{"compound": "dissociation of [Bi(SO4)(H2O)6]⁺ into [Bi(SO4)(OH)(H2O)5] and H⁺ in aqueous solution", "system": "ligand, in any protonation state: sulfate", "method": "LC-ωPBE-D3(BJ)/SMD//B3LYP-D4 with no outer waters and a literature proton hydration energy", "remark": "the same calculation in ωB97M-V/SMD missed its lab check; the method's mean absolute error on like measurements is 4.1 log units", "pKa at 25 °C": 2.8}
{"compound": "AlN(10-10) terminated by Al–NH2 and N–H groups (one per surface Al and N, respectively)", "system": "reaction N-AlEt2* + NH2 → N-AlEt(CH2CH2)* + NH3 (hydrogen abstraction by a radical; following N-H* + AlEt3 → N-AlEt2* + C2H6; the grafted Al is bonded to one N and one NH2 of the surface), A_cell = 0.93 nm²", "method": "transition-state theory on r2SCAN+rVV10", "remark": "not checked against measurements", "log10 of the rate of crossing the barrier in s⁻¹ (from the gas at 1 Torr, per free site, 100 °C)": 5.0, "log10 of the rate of crossing the barrier in s⁻¹ (from the gas at 1 Torr, per free site, 200 °C)": 4.6, "log10 of the rate of crossing the barrier in s⁻¹ (from the gas at 1 Torr, per free site, 300 °C)": 4.5, "log10 of the rate of crossing the barrier in s⁻¹ (from the gas at 1 Torr, per free site, 400 °C)": 4.4, "log10 of the rate constant of crossing the barrier in s⁻¹ (from the adsorbed state, 100 °C)": 10.2, "log10 of the rate constant of crossing the barrier in s⁻¹ (from the adsorbed state, 200 °C)": 10.8}
{"compound": "reaction Rh(cod)(Cp)* → Rh(cod)* + (Cp)* on Rh(211) precovered with 7.9 O per nm²", "system": "1.78 nm² cell, cod: 1,5-cyclooctadiene", "method": "harmonic transition-state theory on RPBE//rev-vdW-DF2", "remark": "the layer rearranges into a higher form than its reference, and a lower one may exist; may be too fast, as any rise to the separated fragments isn't counted", "log10 of the reaction probability per collision from the gas (300 °C, if the layer doesn't block it)": -29.4}
{"compound": "Mn replacing Al at the Σ = 3 (112)[1-10] symmetrical tilt grain boundary in Cu3Au-type Al3Sc", "system": "0.61 solute atoms/nm²", "method": "DFT (PBEsol)", "magnetic moment of the Mn solute [μB]": 3.33}
{"compound": "clean Si(100)-p(2×2) with buckled dimers", "system": "one impact of a neutral 25 eV Kr atom, perpendicular impact on a slab at 0 K, lateral offsets of 1.79 Å from an uppermost Si and 0.84 Å from Si lying 1.4 Å below the top, depth positive below the highest host atom", "method": "r2SCAN molecular dynamics", "remark": "one trajectory, not a mean", "kinetic energy of the projectile (at 50.7 fs) [eV]": 13.67, "kinetic energy of the projectile (at 57.9 fs) [eV]": 10.90, "kinetic energy of the projectile (at 125.9 fs) [eV]": 0.53, "kinetic energy of the projectile (at 251.9 fs) [eV]": 0.74, "kinetic energy of the projectile (at 347.9 fs) [eV]": 3.05, "kinetic energy of the projectile (at 419.9 fs) [eV]": 3.52}
{"compound": "amorphous In-Ga-Zn oxide (In:Ga:Zn = 3:1:2)", "system": "O atom (neighbours Ga at 1.82 Å (which has 4 O), Ga at 1.85 Å (4 O), In at 2.17 Å (5 O)), defect-free, quenched sample 5, 1 eV broadening, energy scale calibrated to ZnO's measured peak", "method": "LAK with a full core hole on r2SCAN geometries", "remark": "such values missed their lab check; a learned potential made the glass", "onset of the O K-edge absorption (where the cross-section reaches 0.25 Mb) [eV]": 532.58, "centroid of the O K-edge absorption (over 528 to 548 eV) [eV]": 538.58, "peak energy of the O K-edge absorption (1st of 2 peaks) [eV]": 536.1, "peak energy of the O K-edge absorption (2nd of 2 peaks) [eV]": 544.9}
{"compound": "the transition state of the gas-phase oxidative addition RhH(CO)3 + HF → RhH2F(CO)3", "system": "singlet path", "method": "ωB97X-D3(BJ)", "F-H distance (breaking bond) [Å]": 1.42, "F-H Mayer bond order (breaking bond)": 0.25, "Rh-F distance (forming bond) [Å]": 2.16, "Rh-F Mayer bond order (forming bond)": 0.41, "Rh-H distance (forming bond) [Å]": 1.61, "Rh-H Mayer bond order (forming bond)": 0.58}
{"compound": "amorphous In-Ga-Zn oxide (In:Ga:Zn = 2:1:2)", "system": "O atom (bonded to 3 In and 1 Zn; 3.60 Å from the defect) at two interstitial H from a split H2 (charge 0; as one H on metal and a hydroxyl; the metals nearest to either H are Zn at 1.6 Å, In at 2.7 Å, In at 2.8 Å, Zn at 2.8 Å and In at 3.1 Å)", "method": "LAK on r2SCAN geometries", "remark": "such values missed their lab check; a learned potential made the glass", "quadrupole coupling C_Q of ¹⁷O [MHz]": 2.94}
{"compound": "O2* → 2 O* on EtCp-precovered Ir(211) (1.6 EtCp/nm²)", "system": "slab cell with a surface area of 1.82 nm²", "method": "harmonic transition-state theory on optB88-vdW//rev-vdW-DF2", "remark": "the same calculation in rev-vdW-DF2 missed its lab check on clean surfaces' barriers; no saddle was found on the path; may be too fast, as any rise to the separated fragments isn't counted", "log10 of the backward rate constant in s⁻¹ (300 °C, per site at unit coverages)": -10.2}
{"compound": "the gas-phase ligand exchange TiH2Cl2 + AlH3 → TiH3Cl + AlH2Cl", "method": "collision-limit rate theory on PBE0-D3(BJ)//ωB97X-D3(BJ)", "remark": "not checked against measurements; no saddle was found, and the real rate may be far lower; the pair may be trapped as a complex", "log10 of an upper bound on the rate constant in cm³ molecule⁻¹ s⁻¹ (100 °C, high-pressure limit)": -15.5, "log10 of an upper bound on the rate constant in cm³ molecule⁻¹ s⁻¹ (200 °C, high-pressure limit)": -14.1, "log10 of an upper bound on the rate constant in cm³ molecule⁻¹ s⁻¹ (300 °C, high-pressure limit)": -13.1, "log10 of an upper bound on the rate constant in cm³ molecule⁻¹ s⁻¹ (400 °C, high-pressure limit)": -12.4}
{"compound": "vacuum-separated Hf0.5Zr0.5O2 (210) slab containing 8 cation planes and constructed from the antipolar orthorhombic structure (space group Pbca)", "system": "hkl relative to a 10.0 Å × 5.2 Å × 5.1 Å cell, alternating Hf and Zr cation planes, each surface covered with 3 H2O per 73 Å² cell", "method": "r2SCAN on r2SCAN+rVV10 geometries", "remark": "not checked against measurements; sensitive to the arrangement of H", "magnitude of the difference between its faces' vacuum levels [eV]": 0.08}
{"compound": "an O vacancy near the interface of GeO2 on Ge(111)", "system": "2.3 Å into the amorphous GeO2 from interface 1, at a site bonded to 2 Ge", "method": "TASK", "remark": "one site in one model; one charge is only metastable; the same calculation in HSE06 missed its lab check", "transition level above valence band of Ge (+2/+1) [eV]": -0.72, "transition level above valence band of Ge (+2/0) [eV]": -1.11, "transition level above valence band of Ge (+1/0) [eV]": -1.49}
{"compound": "W(110), with half a layer of O in threefold hollows (2×1)", "system": "O atom (bonded to 3 W of the surface; one of 2 alike) of reacted RuO4 (split into O2Ru (on W) and 2 × O (on W)), coverage 0.88 per nm²", "method": "PBEsol ΔSCF on r2SCAN+rVV10 geometries", "remark": "its lab check passed, but had no case like this; other products may be lower", "core-level O 1s binding energy (from the Fermi level, calibrated to one measured line) [eV]": 530.48}
{"compound": "sapphire (aluminium oxide)", "system": "Ga-C pair (Ga_Al–C_Al), charge +2, C1 symmetry, atom: the defect's C, with 3 O as neighbours", "method": "r2SCAN meta-GGA", "remark": "a nearby empty level may soften the modes too much", "on-site force constant (stiffest axis, with all other atoms held) [eV/Å²]": 68.4, "on-site force constant (middle axis, with all other atoms held) [eV/Å²]": 65.3, "on-site force constant (softest axis, with all other atoms held) [eV/Å²]": 23.2}
{"compound": "silicon dangling bond back-bonded to three silicon atoms near the interface of SiO2 with Si(001) (model #3)", "system": "0.8 Å into the Si from interface 2, total charge 0, reaction: Si• + H2O → Si-OH + H", "method": "r2SCAN + transition-state theory with a kT/h prefactor", "remark": "one path at one site in one model; the bonds that change differ from those named; the released atom ends up bonded, not free; an end point may not be fully relaxed; the path dips below its end; the products have a lower arrangement; not checked against measurements", "log10 of the zero-point-corrected reverse rate per second (at 125 °C)": 3.4, "log10 of the zero-point-corrected reverse rate per second (at 400 °C)": 7.5}
{"compound": "N(CH3)2(a) → CH3NCH2(a) + H(a) on the Pt(111) facet", "method": "rev-vdW-DF2", "remark": "not checked against measurements", "reaction energy (each species adsorbed separately) [eV]": -0.47}
{"compound": "bare monoclinic ZrO2(-111)", "system": "surface O atom (bonded to 3 Zr, and to Zr of the adsorbate; 0.4 Å below the adsorbate-free surface's top heavy atom) beside intact adsorbed Zr(NMe2)4, coverage 0.75 per nm²", "method": "r2SCAN+rVV10", "remark": "at best metastable, as a reacted form is lower", "shortest bond length O-Zr [Å]": 2.17, "longest bond length O-Zr [Å]": 2.38, "bond length O-Zr (to the adsorbate) [Å]": 2.39}
{"compound": "otherwise hydrogen-terminated Ge(001) 2x1 surface", "system": "reaction Ge2H6(g) → GeH3* + GeH3* (dissociative adsorption; GeH3 goes to the Ge atom and GeH3 to the Ga atom) at the two atoms of one dimer (bare Ge and bare Ga), in-plane supercell area 2.56 nm²", "method": "transition-state theory on r2SCAN+rVV10", "remark": "this method missed its lab check on barriers", "log10 of the rate of crossing the barrier in s⁻¹ (from the gas at 1 Torr, per free site, 300 °C)": -0.3, "log10 of the rate of crossing the barrier in s⁻¹ (from the gas at 1 Torr, per free site, 400 °C)": 0.1, "log10 of the rate of crossing the barrier in s⁻¹ (from the gas at 1 Torr, per free site, 500 °C)": 0.4, "log10 of the rate constant of crossing the barrier in s⁻¹ (from the adsorbed state, 300 °C)": 6.4, "log10 of the rate constant of crossing the barrier in s⁻¹ (from the adsorbed state, 400 °C)": 7.4, "log10 of the rate constant of crossing the barrier in s⁻¹ (from the adsorbed state, 500 °C)": 8.1}
{"compound": "O-vacancy defect near the HfO2(100) (orthorhombic)/Al2O3 (amorphous) interface", "system": "3-coordinated site (all Al) in amorphous Al2O3, 3.9 Å away from interface 2", "method": "HSE06 hybrid DFT", "remark": "one site in one model; a nearby site is lower; a lower state of another sort isn't counted; includes a wider rearrangement of the stack; not converged with the cell's size; a lower structure may be missing; this method missed its lab check", "effective correlation energy U (charge +1) [eV]": -1.26}
{"compound": "the reaction MoOBr2* → MoBr2* + O* on Mo/Si-terminated tetragonal MoSi2(110)", "method": "rev-vdW-DF2", "Mo-O distance in the transition state (breaking bond) [Å]": 2.70, "magnitude of the transition state's imaginary frequency (rigid slab) [cm-1]": 57, "net Bader charge on the adsorbate in the transition state [e]": -1.86, "zero-point correction to the forward barrier [eV]": -0.03}
{"compound": "4H-SiC(0001)–H (one H per topmost Si) after I substitution at 6.1 sites per nm²", "system": "reaction H(surface) + 1/2 I2(g) → I(surface) + 1/2 H2(g), 0.98 nm² slab cell", "method": "r2SCAN+rVV10", "remark": "this method missed its lab check on metals; on the hexagonally stacked one of this polytype's two terraces", "mean reaction energy (from zero up to this coverage) [eV]": -0.48}
{"compound": "reaction Al(N(CH3)2)(Cp)* → Al(N(CH3)2)* + (Cp)* on Al/Cu-terminated θ-CuAl2(101)", "method": "rev-vdW-DF2", "remark": "this method puts whole depositions too far uphill", "reaction energy (each species adsorbed separately) [eV]": 0.17}
{"compound": "SiH2I2* → SiH2I* + I* on Cl-precovered, Si-terminated NbSi2(10-12) (9.1 Cl/nm²)", "system": "slab cell with a surface area of 1.53 nm²", "method": "optB88-vdW//rev-vdW-DF2", "remark": "the same calculation in rev-vdW-DF2 missed its lab check on clean surfaces' barriers; the layer has a lower arrangement that the search missed; the surface itself rearranges; counts from the reactant's rearranged layer; the top may be too high, as its layer is in a higher form than the reactant's; the search may have missed a lower arrangement of the layer; may include a further rebuilding of the surface", "energy of the transition state relative to the gas-phase reactant [eV]": 2.28}
{"compound": "reaction AlH3(N(CH3)3)* → AlH3* + N(CH3)3* on Al-terminated RuAl(100) precovered with 5.6 Cl per nm²", "system": "slab cell with a surface area of 1.07 nm²", "method": "r2SCAN+rVV10//rev-vdW-DF2", "remark": "the same calculation in rev-vdW-DF2 missed its lab check on clean surfaces' barriers; the search may have missed a lower arrangement of the layer; no saddle, and the path may rise further", "energy of the proposed path's top above the adsorbed reactant [eV]": 1.47, "energy of the proposed path's top relative to the gas-phase reactant [eV]": -2.07}
{"compound": "sphalerite (zinc(II) sulfide)", "system": "Sn dopant on a S site", "method": "HSE06 hybrid DFT", "zero phonon line (electron capture at charge +1) [eV]": 1.71, "relaxation energy (electron capture at charge +1) [eV]": 0.54, "mean phonon energy (electron capture at charge +1) [meV]": 25, "lower bound on the Huang Rhys factor (electron capture at charge +1)": 21.6, "classical barrier to nonradiative capture (electron capture at charge +1) [eV]": 0.63, "emission peak if radiative (electron capture at charge +1) [eV]": 1.17}
{"compound": "amorphous indium-zinc oxide (1:2 In:Zn)", "system": "O atom (bonded to 2 In and 1 Zn; 3.76 Å from the defect) at an O vacancy holding two H (charge 0; as two H on metals; the missing O was bonded to 2 In and 2 Zn; nearest metals In at 2.1 Å, Zn at 2.2 Å, Zn at 2.4 Å, In at 2.8 Å and Zn at 3.0 Å)", "method": "r2SCAN meta-GGA", "remark": "not checked against measurements; a learned potential made the glass; includes a lasting rearrangement of the glass; with the core hole its sign may differ", "initial-state O 1s binding-energy shift (relative to its element's mean in the defect-free film) [eV]": -0.03, "initial-state O 1s binding-energy shift (relative to the same atom without the defect) [eV]": 0.18}
{"compound": "GeSe2 (amorphous)", "system": "one HF molecule, single-cell bottleneck, center-to-nearest-atom distance 2.61 Å in the pristine glass, closest approach 2.14 Å between H and Se", "method": "PBE0-D3(BJ) on r2SCAN+rVV10 geometries", "remark": "not checked against measurements; a learned potential made the glass", "barrier to permeation (highest point of the easiest path through the glass, relative to the free gas) [eV]": 0.05, "barrier to diffusion (highest point of the easiest path through the glass, relative to the lowest site) [eV]": 0.38}
{"compound": "Pt(MeCp)Me3 adsorbed on amorphous InGaZnO4 with 6.9 OH per nm²", "system": "molecularly adsorbed at 0.86 per nm²", "method": "r2SCAN+rVV10", "remark": "not checked against measurements; partly dissociated, with a bond stretched by over 18%; one small patch, and a learned potential made the glass; the surface is metastable, as it has a lower form; a bond of the surface opens", "adsorption energy (negative if bound) [eV]": -1.09}
{"compound": "aqueous cleavage of the Ge-Ge bond of Ge(OGeH3)(GeH3)2-GeH3 (a cluster model of germanium under its native oxide) by F⁻", "system": "3 additional explicit water molecules, 1 M etchant, direct pathway without adduct formation", "method": "ωB97M-V/SMD//B3LYP-D4", "remark": "this method missed its lab check; ωB97M-V's barriers for Ge and SiGe are far above those from measured etch rates", "Gibbs energy barrier at 25 °C (largest rise from the reactants or any minimum reached first) [kJ/mol]": 133.7, "log10 of the Eyring rate per bond in s⁻¹ (25 °C, 1 mol/L of etchant)": -10.6, "log10 of the second-order Eyring rate constant per bond in L mol⁻¹ s⁻¹ (25 °C, dilute limit)": -10.6}
{"compound": "amorphous Ga-Zn oxide (Ga:Zn = 2:1)", "system": "O atom (bonded to 2 Ga and 1 Zn; to 2 Ga and 2 Zn without the defect; 2.56 Å from the defect) at interstitial H (charge -1; as a hydroxyl; nearest metals Ga at 2.5 Å, Zn at 2.5 Å, Zn at 2.5 Å, Zn at 2.6 Å and Ga at 2.7 Å)", "method": "LAK on r2SCAN geometries", "remark": "such values missed their lab check; a learned potential made the glass; metals trap two of the electrons; includes a lasting rearrangement of the glass", "quadrupole coupling C_Q of ¹⁷O [MHz]": 3.90}
{"compound": "diffusion of the Si vacancy along the coincidence interface of tetragonal MoSi2(110) with N-terminated TiN(111)", "system": "surface cell ratio 4:9, misorientation 0.1°, ε1 = 0.9% and ε2 = 0.6% in TiN", "method": "RPBE", "remark": "the same calculation in r2SCAN missed its lab check; an idealized interface", "migration barrier in the easiest direction minus the bulk's, plus the segregation energy [eV]": -0.58}
{"compound": "SiGe (F-43m) with N on 0.926% of the Ge sites (2.2×10²⁰ cm⁻³)", "system": "ordered alloy, periodic array of neutral dopants, at the undoped r2SCAN lattice, site symmetry 3m, no spin-orbit coupling", "method": "TASK on r2SCAN geometries", "remark": "not checked against measurements", "shift of the valence band edge on doping (aligned at the host's cores) [eV]": -0.014, "spectral weight kept by the valence band edge [%]": 95, "share of the valence band edge on N [%]": 0.5, "spin splitting of the valence band edge (minority minus majority) [eV]": -0.013}